When the reaction In(CH3)3(g) + H* → In(CH3)2* + CH4(g) (exchange with a surface group; the molecule's C atom bonds to the surface group's H atom, and the rest of the molecule stays on the surface) at a surface N atom on H-covered GaN(000-1) (H on three top atoms in four, 1.05 nm² cell) is calculated with rev-vdW-DF2//r²SCAN+rVV10 (remark: not checked against measurements), the activation barrier relative to the adsorbed state is 1.25 eV, the E_TS − E(separated reactants) is -0.28 eV and the energy barrier of the reverse surface reaction, from adsorbed products is 1.06 eV.
When the reaction [C4H9O3P]H* + Ru(EtCp)2 → [C4H9O3P]Ru(EtCp)* + EtCpH (Ru(EtCp)2 = bis(ethylcyclopentadienyl)ruthenium) at a full inhibitor layer of butylphosphonic acid (bound by BuPO3H2 → PC4H10O3* + ½ H2; 5.6 per nm²) on bare TiN(100) slab (1.78 nm² cell) is calculated with rev-vdW-DF2//r²SCAN+rVV10 (remark: not checked against measurements; from a constrained structure, not a true saddle; its electronic state is in doubt), the activation energy from the adsorbed state is 9.50 eV.
We ran HSE06-D3(BJ)//r²SCAN+rVV10 on the reaction O-H* + Hf(NEtMe)4 → O-Hf(NEtMe)3* + HNEtMe (Hf(NEtMe)4 = tetrakis(ethylmethylamido)hafnium) on OH-covered wurtzite CoO(0001) (5.7 bridging OH/nm²) as a model for the native oxide on Co (1.40 nm² cell) (remark: r2SCAN+rVV10 missed its lab check on barriers; includes a rearrangement of the surface) and found that its activation energy from the adsorbed state is 0.18 eV.
When the etch step *AlF + *N + HF(g) + H2O(g) → *AlF-F + *N-H + H2O(g) (HF splitting its H-F bond over AlF and N, with H2O as the proton's relay) on AlN(10-10) with each surface Al terminated by one F and each surface N by one H (0.93 nm² cell) is calculated with rev-vdW-DF2//r²SCAN+rVV10 (remark: not checked against measurements), the activation barrier relative to the adsorbed reactants is 2.30 eV, the energy of the transition state with respect to the infinitely separated reactants is 1.19 eV and the backward activation energy E_a,b (adsorbed products as reference) is 0.26 eV.
When the etch step (*Ge)(*GeH)2GeH + HBr(g) → (*Ge)(*GeH)GeHBr + *GeH2 (HBr breaking the Ge-Ge chain bond) on H-terminated Ge(110) (one H per surface Ge atom) (1.36 nm² cell) is calculated with HSE06-D3(BJ)//r²SCAN+rVV10 with a ωB97M-V cluster correction (remark: r2SCAN+rVV10 missed its lab check on barriers), the activation barrier relative to the adsorbed reactants is 1.91 eV, the energy of the transition state with respect to the infinitely separated reactants is 1.76 eV, the reverse barrier is 1.58 eV and the effective activation energy E_a,eff (greatest rise from any state to any later state) is 1.91 eV.
When the etch step (*O)3Si(NH2) + HF(g) + H2O(g) → (*O)3SiF + H2O(g) + NH3(g) (HF replacing NH2, with H2O as the proton's relay) on α-cristobalite SiO2(101) with 4.9 single silanols per nm² (1.63 nm² cell) is calculated with HSE06-D3(BJ)//r²SCAN+rVV10 with a ωB97M-V cluster correction (remark: r2SCAN+rVV10 missed its lab check on barriers), the activation barrier relative to the adsorbed reactants is 0.57 eV, the energy of the transition state with respect to the infinitely separated reactants is -0.66 eV, the backward activation energy E_a,b (adsorbed products as reference) is 1.11 eV and the effective activation energy E_a,eff (largest rise from any state to any subsequent state, desorption included) is 1.19 eV.
We ran RPBE//r²SCAN+rVV10 on the reaction Ge2H5* → GeH2* + GeH3* (decomposition of an adsorbed fragment; the group's GeH3 moves to a surface Si atom that is two bonds from its site, and its Ge atom bonds to a surface Si atom that is bonded to its site) at the two atoms of one dimer (Si-Ge2H5 and Si-H) on otherwise clean Si0.5Ge0.5(001)-2×1, strained to the lattice of Si (−2.0%) (2.36 nm² cell) (remark: r2SCAN+rVV10 missed its lab check on barriers; one random arrangement of the alloy; the saddle covers only part of the step) and found that its E_a is 2.09 eV.
When the ligand transfer Cl* + Zn(C2H5)2 → C2H5* + ZnCl(C2H5), which hands C2H5 to a top Hf atom (originally bonded to 4 O and 3 Cl) on chlorinated m-HfO2(-111) with 9.2 Cl/nm² (1.31 nm² cell) is calculated with ωB97M-V//r²SCAN+rVV10 (remark: r2SCAN+rVV10 missed its lab check on barriers; a lower path may exist; includes the strain of a crowded layer; the products lie above the transition state; the saddle covers only part of the step), the activation barrier relative to the adsorbed state is 1.17 eV and the E_TS − E_separated reactants is 0.55 eV.